Calculated properties

HISS run on PdSn (P63/mmc), (10-10) surface, 7.1 Å film finished: theoretical band gap = 0.00 eV; vs experimental value: bulk PdSn (B31, Pnma): band gap = 0 eV (a metal, no gap)
LDA run on tetragonal Ir1 Pd1 Sn1 Zn1(1 0 0) slab (I-4m2), 12.4 Å film (remark: doubtful: it includes the strain energy of another functional's geometry) finished: specific surface energy = 1.75 J/m2
r2SCAN+SOC run on cubic Ac1 O6 Os1 Rb2 (Fm-3m), Ba on the Rb site, 1 in 8 finished: substitution energy E_sub = -2.93 eV
r2SCAN run on orthorhombic Nb1 Sn1 Ti2(1 1 0) slab (Ama2), 6.4 Å film finished: theoretical band gap = 0.00 eV
PBEsol run on KGeF3 (P21/m), neutral K interstitial, 30-atom cell finished: maximum change in position of a host atom = 0.796 Å
SOGGA run on hexagonal N3 Si1 Ti4 (P6₃/mmc), Sn on the Si site, 25% Sn finished: near-Fermi-level density of states (DOS, window half-width ≈ 0.4 eV) = 0.454 states/eV per atom
TM run on orthorhombic Cr1 Ge2 O8 V1 (Imm2) finished: net magnetization = 0.25 Bohr magnetons per atom
r2SCAN run on monoclinic Ag1 Al1 (C2/m), neutral vacancy on the Al sublattice (next to 4 Ag and 8 Al), 24-atom cell finished: average outward relaxation of the first-neighbor shell around the defect = -0.032 Å, maximum change in position of a host atom = 0.067 Å
r2SCAN run on rhombohedral Ba1 Gd1 O3 (R-3c) finished: net magnetization = 1.20 Bohr magnetons per atom
LDA+U run on triclinic Cr1 F6 Ge2 (P-1), two-dimensional structure, 1 layer finished: net magnetization = 0.44 Bohr magnetons per atom
r2SCAN+D3(BJ)-ATM run on CuIn2S2Se2 (C2) finished: near-Fermi-level density of states (DOS, window half-width ≈ 0.4 eV) = 0.664 states/eV per atom
r2SCAN run on rhombohedral Ac1 Se2 Tl1(11-20) slab (R-3m), 9.0 Å film finished: ionization potential (IP) = 4.43 eV
PET-OMAD-S (machine-learned potential) run on TaMo2SnS8 (P-6m2), neutral Mo vacancy, 36-atom cell, from the pure elements (remark: doubtful: it includes the strain energy of another functional's geometry) finished: E_form = 6.00 eV
BEEF-vdW run on rhombohedral B2 Mn1 O6 Ti1 (R-3), neutral vacancy on the Ti sublattice, 40-atom cell finished: total spin magnetic moment of the cell = 16 μB, largest atomic spin magnetic moment = 3.834 μB
rev-vdW-DF2 run on hexagonal antiperovskite NaBa₃N (remark: doubtful: it includes the strain energy of another functional's geometry) finished: E_f = -0.35 eV/atom
PET-MAD-S 1.6+D3(BJ) (machine-learned potential) run on orthorhombic Ag4 S1 Sr2 Te3 (Amm2) finished: E_f = -0.85 eV/atom
r2SCAN run on tetragonal Ag3 Au1 Pd20 (I4/mmm) finished: cell volume per atom = 15.3 Å³ per atom
MACE-MPA-0 (machine-learned potential) run on tetragonal As2 Ni7 Ta1(1 0 0) slab (I4/mmm), 5.5 Å film finished: specific surface energy = 1.65 J/m2
r2SCAN run on ScPtNiSn (F-43m), neutral Sn vacancy, 32-atom cell finished: average outward relaxation of the first-neighbor shell around the defect = -0.079 Å, maximum change in position of a host atom = 0.102 Å
r2SCAN run on Pb5STe4 (C2/m), Na substituting for Pb (next to 6 Te), 1 in 15 finished: theoretical max. energy gap near E_F = 1.098 eV, theoretical highest occupied to lowest unoccupied eigenvalue gap = 0.000 eV
rev-vdW-DF2 run on tetragonal Ge1 Hf1 V1(1 0 0) slab (P4/nmm), 14.6 Å film finished: theoretical band gap = 0.00 eV
PBEsol+D3 run on monoclinic Hg1 Mg3 S6 Zn2 (Cm), Au on the Mg site (site 2 of 3), 1 in 9 (remark: doubtful: the moment doesn't fit the electron count, so bands are partly filled on this k-mesh) finished: total spin magnetic moment of the cell = 0.897 μB, largest atomic spin magnetic moment = 0.239 μB
r2SCAN run on rhombohedral Bi (R-3m), Al substituting for Bi, 1 in 32 finished: lattice constant a = 4.501 Å, lattice constant c = 12.44 Å, mean dopant–neighbour distance over the 6 closest atoms = 3.229 Å, relative change in volume per atom = -1.154 %
r2SCAN run on orthorhombic Co1 Fe4 Mn2 Ni1 Pd4 (Pmm2) (remark: doubtful: it relaxed to a cell whose proportions differ from the given one's by over 8%) finished: near-Fermi-level density of states (DOS, window half-width ≈ 0.4 eV) = 0.684 states/eV per atom, DOS spin polarization near E_F = -61.29 %, largest atomic spin magnetic moment = 3.994 μB